Relaxed structures from a DFT study of Ni on Si's site at the perfect 60° dislocation in Si (Fd-3m)

They can include metastable forms and reference structures, such as a clean host or a free molecule. Learned potentials proposed many of the starting structures, and made any amorphous part.

The defect in the dipole's cell (NiSi575), relaxed in r2SCAN:
576
Lattice="18.2425 -18.9558 -1.0481 21.6862 18.9558 0.6063 0 0 15.3992" pbc="T T T"
Si 17.636 -2.755 -0.056
Si 23.834 -0.387 -0.143
Si 25.968 0.47 -0.126
Si 19.805 -16.203 0.001
Si 15.467 -15.434 0.049
Si 22.095 -15.404 0.015
Si 15.485 -3.59 0.006
Si 22.116 -3.551 -0.023
Si 24.324 -2.725 0.002
Si 15.629 -13.082 0.119
Si 22.267 -13.035 0.065
Si 17.837 -12.251 0.077
Si 24.544 -12.271 0.109
Si 17.889 -9.89 0.098
Si 24.593 -9.875 0.109
Si 20.1 -9.083 0.078
Si 13.506 -6.823 0.135
Si 20.052 -6.718 0.05
Si 26.845 -6.645 0.13
Si 15.647 -5.943 0.081
Si 22.264 -5.919 0.054
Si 11.301 -3.174 0.137
Si 13.548 -9.139 0.159
Si 26.85 -9.074 0.171
Si 29.098 -5.757 0.195
Si 29.101 -3.301 0.155
Si 11.351 -9.865 0.32
Si 31.535 -2.634 0.349
Si 10.893 -0.926 0.328
Si 9.131 -6.137 0.468
Si 38.781 -0.426 0.508
Si 32.198 -0.319 0.457
Si 34.478 0.398 0.516
Si 6.914 -6.771 0.584
Si 9.146 -3.853 0.578
Si 4.989 -2.748 0.746
Si 34.932 2.733 0.706
Si 30.821 3.866 0.793
Si 33.049 6.789 0.843
Si 5.43 -0.412 0.96
Si 7.706 0.309 1.033
Si 1.134 0.408 0.967
Si 30.845 6.15 0.958
Si 8.395 2.619 1.129
Si 28.6 9.884 1.108
Si 28.996 1.106 1.284
Si 10.844 3.289 1.343
Si 10.843 5.742 1.298
Si 26.475 6.804 1.326
Si 13.09 9.058 1.32
Si 26.416 9.126 1.305
Si 24.307 13.056 1.344
Si 28.645 3.429 1.433
Si 17.689 5.911 1.443
Si 24.33 5.932 1.406
Si 13.098 6.632 1.366
Si 19.901 6.706 1.442
Si 19.844 9.07 1.404
Si 15.347 9.86 1.378
Si 22.056 9.873 1.378
Si 22.099 12.232 1.391
Si 15.392 12.255 1.374
Si 17.666 13.019 1.412
Si 24.458 15.411 1.411
Si 15.638 2.726 1.507
Si 17.85 3.546 1.535
Si 17.828 15.389 1.459
Si 20.114 16.186 1.47
Si 22.438 2.772 1.618
Si 24.629 3.599 1.625
Si 13.98 -0.456 1.677
Si 20.56 -0.399 1.75
Si 16.12 0.388 1.674
Si 27.208 -0.248 1.817
Si 22.74 0.42 1.777
Si 18.737 -15.4 1.939
Si 18.767 -3.56 1.885
Si 14.379 -2.807 1.925
Si 20.953 -2.748 1.88
Si 16.493 -16.237 1.962
Si 18.922 -13.04 1.992
Si 21.163 -12.237 1.991
Si 21.22 -9.867 2.002
Si 16.796 -9.094 2.028
Si 23.459 -9.074 2.023
Si 16.742 -6.74 2.007
Si 23.427 -6.691 1.99
Si 18.927 -5.922 1.967
Si 25.663 -5.868 2.031
Si 12.366 -3.905 2.041
Si 25.562 -3.475 1.956
Si 27.805 -2.576 2.015
Si 14.572 -12.257 2.052
Si 14.611 -9.921 2.082
Si 27.974 -9.923 2.115
Si 30.229 -6.621 2.143
Si 12.435 -6.188 2.112
Si 32.518 -5.881 2.246
Si 10.235 -9.163 2.28
Si 32.635 -3.493 2.281
Si 34.981 -2.76 2.344
Si 31.145 0.735 2.271
Si 10.23 -6.863 2.352
Si 35.477 -0.426 2.438
Si 5.866 -5.964 2.538
Si 8.125 -2.952 2.539
Si 37.751 0.38 2.451
Si 5.938 -3.638 2.638
Si 33.947 3.63 2.645
Si 31.747 2.952 2.671
Si 34.051 5.955 2.749
Si 10.845 -0.897 2.775
Si 2.183 -0.403 2.891
Si 4.472 0.403 2.929
Si 29.712 6.845 2.907
Si 8.566 -0.67 2.954
Si 4.944 2.741 2.987
Si 29.693 9.144 2.998
Si 7.294 3.463 3.056
Si 27.643 5.798 3.092
Si 7.417 5.855 3.091
Si 9.708 6.597 3.199
Si 11.964 9.9 3.226
Si 25.323 9.915 3.22
Si 12.155 2.624 3.325
Si 14.292 5.875 3.312
Si 23.212 6.717 3.325
Si 16.487 9.07 3.313
Si 23.147 9.072 3.294
Si 18.726 9.856 3.328
Si 18.775 12.225 3.334
Si 25.352 12.246 3.255
Si 21.016 13.025 3.327
Si 14.406 3.493 3.393
Si 21.026 5.913 3.372
Si 16.529 6.69 3.353
Si 21.188 15.386 3.383
Si 23.433 16.213 3.364
Si 12.691 0.304 3.504
Si 19.022 2.748 3.479
Si 21.213 3.555 3.474
Si 17.229 -0.424 3.64
Si 19.394 0.4 3.642
Si 25.955 2.922 3.569
Ni 28.089 3.643 3.564
Si 23.959 -0.355 3.719
Si 19.806 -16.2 3.85
Si 15.49 -3.605 3.85
Si 22.128 -3.537 3.824
Si 17.638 -2.768 3.799
Si 26.131 0.539 3.754
Si 15.427 -15.432 3.894
Si 22.093 -15.397 3.863
Si 22.266 -13.031 3.913
Si 17.832 -12.253 3.925
Si 17.887 -9.89 3.946
Si 20.101 -9.081 3.925
Si 20.056 -6.713 3.896
Si 15.636 -5.962 3.936
Si 22.271 -5.91 3.9
Si 11.22 -3.001 3.851
Si 24.348 -2.714 3.853
Si 15.619 -13.078 3.957
Si 24.542 -12.268 3.956
Si 24.591 -9.875 3.956
Si 13.525 -9.195 4.037
Si 26.848 -9.076 4.019
Si 13.505 -6.881 4.039
Si 26.84 -6.65 3.977
Si 29.089 -5.762 4.039
Si 29.081 -3.31 3.994
Si 11.314 -9.923 4.173
Si 31.498 -2.636 4.187
Si 32.022 -0.293 4.208
Si 9.134 -6.104 4.305
Si 34.371 0.415 4.325
Si 6.92 -6.767 4.428
Si 9.135 -3.804 4.402
Si 38.794 -0.433 4.358
Si 34.871 2.745 4.549
Si 30.449 3.786 4.47
Si 5.014 -2.75 4.612
Si 32.975 6.719 4.705
Si 1.124 0.414 4.809
Si 30.75 6.062 4.804
Si 5.531 -0.424 4.851
Si 7.876 0.288 4.971
Si 8.431 2.624 4.99
Si 26.491 6.712 5.015
Si 28.602 9.878 4.954
Si 26.431 9.062 5.075
Si 10.86 3.297 5.202
Si 10.85 5.747 5.153
Si 24.325 5.916 5.238
Si 13.102 6.635 5.216
Si 13.091 9.06 5.171
Si 15.347 9.859 5.229
Si 22.057 9.871 5.224
Si 22.101 12.232 5.242
Si 15.393 12.252 5.225
Si 24.313 13.054 5.2
Si 24.525 3.565 5.341
Si 17.685 5.906 5.292
Si 19.899 6.702 5.29
Si 19.844 9.068 5.254
Si 17.667 13.014 5.261
Si 17.831 15.38 5.307
Si 24.474 15.411 5.274
Si 20.114 16.181 5.317
Si 15.627 2.725 5.352
Si 22.36 2.746 5.398
Si 17.846 3.539 5.379
Si 13.848 -0.503 5.498
Si 16.016 0.375 5.506
Si 28.515 2.791 5.541
Si 20.559 -0.415 5.577
Si 22.724 0.403 5.581
Si 18.765 -3.573 5.736
Si 20.949 -2.762 5.728
Si 27.222 -0.355 5.737
Si 16.479 -16.234 5.794
Si 18.729 -15.406 5.783
Si 18.915 -13.045 5.84
Si 21.158 -12.243 5.84
Si 23.414 -6.708 5.84
Si 18.928 -5.932 5.816
Si 12.292 -3.74 5.804
Si 25.537 -3.517 5.811
Si 14.38 -2.813 5.761
Si 14.568 -12.282 5.901
Si 14.614 -9.955 5.939
Si 21.212 -9.875 5.852
Si 16.79 -9.101 5.876
Si 23.452 -9.088 5.872
Si 16.744 -6.745 5.856
Si 12.384 -6.066 5.928
Si 25.648 -5.898 5.883
Si 27.785 -2.664 5.883
Si 27.975 -9.918 5.964
Si 30.228 -6.613 5.992
Si 10.233 -9.153 6.126
Si 32.517 -5.869 6.09
Si 32.635 -3.476 6.119
Si 10.218 -6.849 6.191
Si 34.982 -2.756 6.183
Si 35.445 -0.417 6.238
Si 31.334 0.655 6.225
Si 37.734 0.382 6.276
Si 5.884 -5.965 6.39
Si 8.187 -2.953 6.411
Si 33.805 3.64 6.45
Si 5.983 -3.633 6.5
Si 31.54 2.986 6.45
Si 29.074 0.767 6.569
Si 34.039 5.95 6.6
Si 2.16 -0.397 6.72
Si 4.431 0.415 6.739
Si 4.944 2.747 6.828
Si 29.696 6.831 6.779
Si 29.697 9.134 6.848
Si 8.769 -0.728 6.91
Si 7.296 3.479 6.897
Si 7.417 5.865 6.936
Si 27.495 6.151 7.024
Si 9.709 6.604 7.048
Si 25.353 9.856 7.039
Si 23.156 9.072 7.137
Si 11.964 9.906 7.076
Si 25.377 12.208 7.085
Si 12.159 2.593 7.183
Si 14.404 3.483 7.245
Si 14.289 5.868 7.164
Si 21.034 5.909 7.216
Si 16.525 6.685 7.202
Si 23.222 6.72 7.164
Si 16.485 9.066 7.162
Si 18.723 9.854 7.176
Si 18.772 12.223 7.184
Si 21.011 13.022 7.174
Si 21.18 15.382 7.23
Si 23.417 16.22 7.204
Si 19.024 2.747 7.322
Si 25.528 2.767 7.323
Si 21.217 3.55 7.311
Si 27.533 3.883 7.297
Si 12.757 0.278 7.427
Si 17.227 -0.419 7.455
Si 19.405 0.398 7.471
Si 17.631 -2.762 7.641
Si 23.814 -0.416 7.555
Si 25.951 0.42 7.574
Si 19.806 -16.205 7.695
Si 15.396 -15.432 7.713
Si 22.096 -15.404 7.712
Si 20.044 -6.728 7.748
Si 15.48 -3.598 7.703
Si 22.103 -3.568 7.676
Si 24.311 -2.751 7.703
Si 15.613 -13.085 7.81
Si 22.268 -13.036 7.762
Si 17.825 -12.257 7.772
Si 24.544 -12.273 7.808
Si 17.88 -9.897 7.794
Si 24.591 -9.878 7.808
Si 20.093 -9.091 7.775
Si 13.497 -6.834 7.834
Si 26.841 -6.652 7.83
Si 15.64 -5.952 7.779
Si 22.256 -5.932 7.752
Si 11.3 -3.178 7.836
Si 13.532 -9.154 7.86
Si 26.849 -9.078 7.871
Si 29.095 -5.762 7.897
Si 29.092 -3.31 7.859
Si 11.332 -9.885 8.024
Si 31.532 -2.628 8.044
Si 10.893 -0.929 8.026
Si 32.22 -0.315 8.142
Si 9.128 -6.144 8.167
Si 38.779 -0.428 8.203
Si 34.484 0.401 8.205
Si 6.914 -6.788 8.285
Si 9.145 -3.859 8.277
Si 34.827 2.751 8.345
Si 4.99 -2.75 8.442
Si 30.741 3.835 8.543
Si 33.006 6.765 8.554
Si 5.431 -0.413 8.659
Si 7.707 0.309 8.731
Si 1.133 0.407 8.664
Si 30.791 6.12 8.672
Si 8.4 2.619 8.829
Si 28.597 9.861 8.814
Si 29.034 0.878 8.971
Si 10.848 3.29 9.044
Si 10.845 5.743 8.998
Si 26.437 6.813 9.007
Si 13.09 9.06 9.02
Si 26.399 9.129 8.99
Si 24.312 13.047 9.021
Si 28.634 3.132 9.15
Si 17.689 5.911 9.138
Si 24.298 5.931 9.103
Si 13.1 6.633 9.065
Si 19.902 6.705 9.133
Si 19.846 9.068 9.098
Si 15.347 9.861 9.077
Si 22.059 9.871 9.068
Si 22.101 12.23 9.085
Si 15.39 12.258 9.072
Si 17.666 13.019 9.11
Si 24.461 15.404 9.099
Si 15.639 2.726 9.203
Si 17.851 3.546 9.227
Si 24.45 3.579 9.237
Si 17.827 15.389 9.156
Si 20.114 16.184 9.167
Si 22.306 2.742 9.276
Si 13.981 -0.456 9.376
Si 20.54 -0.416 9.449
Si 16.121 0.388 9.372
Si 27.16 -0.315 9.534
Si 22.716 0.4 9.471
Si 16.464 -16.235 9.622
Si 18.718 -15.403 9.617
Si 18.757 -3.57 9.584
Si 14.38 -2.807 9.623
Si 20.942 -2.764 9.58
Si 18.916 -13.044 9.685
Si 14.566 -12.262 9.747
Si 21.158 -12.243 9.686
Si 21.213 -9.875 9.7
Si 16.792 -9.099 9.726
Si 23.452 -9.086 9.722
Si 16.737 -6.745 9.705
Si 23.416 -6.707 9.689
Si 18.921 -5.93 9.666
Si 25.65 -5.892 9.732
Si 12.367 -3.904 9.74
Si 25.539 -3.509 9.66
Si 27.779 -2.624 9.726
Si 14.608 -9.925 9.78
Si 27.974 -9.923 9.815
Si 30.229 -6.621 9.845
Si 12.436 -6.187 9.812
Si 32.518 -5.876 9.945
Si 10.235 -9.16 9.987
Si 32.634 -3.486 9.979
Si 34.981 -2.757 10.04
Si 31.182 0.697 9.99
Si 10.231 -6.861 10.053
Si 35.476 -0.423 10.133
Si 37.747 0.379 10.145
Si 5.867 -5.964 10.234
Si 8.127 -2.951 10.237
Si 5.94 -3.637 10.335
Si 33.938 3.617 10.341
Si 31.739 2.939 10.402
Si 34.046 5.946 10.448
Si 10.848 -0.894 10.472
Si 2.182 -0.407 10.586
Si 4.47 0.403 10.626
Si 29.712 6.833 10.65
Si 8.568 -0.669 10.652
Si 4.943 2.741 10.684
Si 29.696 9.135 10.713
Si 7.294 3.463 10.755
Si 7.418 5.855 10.79
Si 27.548 6.055 10.919
Si 9.709 6.597 10.899
Si 11.964 9.9 10.927
Si 25.308 9.941 10.906
Si 25.345 12.263 10.943
Si 12.162 2.626 11.027
Si 14.296 5.877 11.012
Si 23.195 6.727 11.026
Si 16.49 9.07 11.011
Si 23.14 9.081 10.993
Si 18.731 9.855 11.026
Si 18.777 12.225 11.031
Si 21.019 13.023 11.023
Si 14.415 3.495 11.096
Si 27.629 3.736 11.14
Si 21.013 5.916 11.071
Si 16.533 6.69 11.052
Si 21.189 15.385 11.08
Si 23.435 16.206 11.057
Si 12.694 0.306 11.203
Si 19.003 2.748 11.184
Si 25.554 2.794 11.178
Si 21.183 3.559 11.182
Si 17.227 -0.422 11.341
Si 19.391 0.401 11.344
Si 23.924 -0.391 11.424
Si 19.793 -16.201 11.536
Si 15.492 -3.6 11.55
Si 22.111 -3.555 11.526
Si 11.224 -2.995 11.55
Si 17.639 -2.766 11.5
Si 26.087 0.489 11.457
Si 15.456 -15.434 11.577
Si 22.083 -15.398 11.556
Si 22.262 -13.032 11.611
Si 17.836 -12.254 11.62
Si 17.887 -9.892 11.644
Si 20.099 -9.086 11.624
Si 20.05 -6.72 11.596
Si 15.643 -5.955 11.636
Si 22.263 -5.923 11.601
Si 24.326 -2.74 11.556
Si 15.627 -13.079 11.65
Si 24.539 -12.27 11.655
Si 24.589 -9.877 11.656
Si 13.545 -9.179 11.739
Si 26.847 -9.079 11.72
Si 13.514 -6.868 11.739
Si 26.838 -6.653 11.679
Si 29.089 -5.765 11.743
Si 29.078 -3.314 11.702
Si 11.34 -9.9 11.878
Si 31.5 -2.642 11.893
Si 32.037 -0.304 11.94
Si 9.139 -6.092 12.005
Si 34.385 0.409 12.033
Si 6.925 -6.751 12.128
Si 9.139 -3.794 12.102
Si 38.791 -0.43 12.056
Si 34.917 2.733 12.23
Si 5.014 -2.747 12.309
Si 30.799 3.794 12.411
Si 33.016 6.748 12.411
Si 5.529 -0.422 12.549
Si 1.122 0.41 12.506
Si 30.803 6.092 12.533
Si 7.876 0.289 12.669
Si 8.431 2.625 12.69
Si 28.602 9.898 12.661
Si 26.418 6.882 12.793
Si 26.393 9.185 12.808
Si 10.862 3.297 12.902
Si 10.851 5.747 12.853
Si 24.302 5.946 12.948
Si 13.104 6.635 12.916
Si 13.093 9.06 12.871
Si 15.35 9.86 12.927
Si 22.056 9.874 12.929
Si 22.101 12.235 12.943
Si 15.395 12.254 12.923
Si 24.311 13.057 12.902
Si 17.686 5.908 12.995
Si 19.9 6.704 12.997
Si 19.844 9.069 12.956
Si 17.669 13.016 12.959
Si 17.832 15.383 13.005
Si 24.473 15.413 12.973
Si 20.115 16.182 13.014
Si 15.635 2.729 13.061
Si 22.317 2.759 13.125
Si 28.73 3.03 13.069
Si 17.857 3.542 13.098
Si 24.461 3.594 13.092
Si 13.851 -0.498 13.2
Si 16.019 0.379 13.209
Si 20.557 -0.41 13.281
Si 22.719 0.415 13.289
Si 18.767 -3.568 13.438
Si 20.949 -2.758 13.43
Si 16.492 -16.235 13.493
Si 18.737 -15.406 13.481
Si 18.918 -13.044 13.539
Si 21.159 -12.242 13.54
Si 23.419 -6.701 13.541
Si 18.933 -5.927 13.518
Si 12.297 -3.731 13.504
Si 25.549 -3.496 13.512
Si 14.384 -2.806 13.462
Si 27.257 -0.292 13.454
Si 14.601 -12.27 13.601
Si 14.633 -9.945 13.64
Si 21.215 -9.872 13.552
Si 16.803 -9.092 13.577
Si 23.455 -9.083 13.573
Si 16.75 -6.738 13.557
Si 12.392 -6.056 13.628
Si 25.655 -5.883 13.584
Si 27.797 -2.62 13.584
Si 27.975 -9.918 13.665
Si 30.23 -6.615 13.693
Si 10.246 -9.134 13.824
Si 32.519 -5.873 13.791
Si 32.638 -3.482 13.823
Si 10.226 -6.834 13.891
Si 34.983 -2.758 13.884
Si 35.447 -0.419 13.95
Si 37.737 0.382 13.981
Si 31.336 0.674 13.95
Si 5.882 -5.951 14.09
Si 8.188 -2.948 14.112
Si 5.982 -3.623 14.2
Si 29.066 0.966 14.202
Si 34.013 3.631 14.201
Si 31.832 2.952 14.261
Si 34.084 5.957 14.299
Si 2.159 -0.397 14.421
Si 4.43 0.415 14.438
Si 4.935 2.747 14.525
Si 29.715 6.862 14.485
Si 29.709 9.16 14.549
Si 8.769 -0.724 14.61
Si 7.29 3.478 14.595
Si 7.415 5.865 14.635
Si 27.497 6.224 14.715
Si 9.707 6.603 14.748
Si 23.152 9.08 14.848
Si 11.965 9.904 14.776
Si 25.336 9.901 14.783
Si 25.368 12.24 14.808
Si 12.159 2.595 14.884
Si 14.404 3.484 14.949
Si 27.59 3.954 14.858
Si 14.29 5.869 14.865
Si 21.035 5.914 14.929
Si 16.526 6.686 14.904
Si 23.218 6.728 14.885
Si 16.485 9.067 14.863
Si 18.724 9.856 14.878
Si 18.772 12.225 14.884
Si 21.012 13.024 14.877
Si 21.179 15.385 14.93
Si 23.417 16.218 14.907
Si 25.595 2.826 15.025
Si 12.757 0.28 15.128
Si 19.048 2.756 15.051
Si 21.249 3.559 15.065
Si 17.232 -0.412 15.158
Si 19.411 0.405 15.178
